Simulation summary

r²SCAN predicts that GdNi<sub>7</sub>O<sub>12</sub> (Im-3) has a formation enthalpy of -1.39 eV/atom.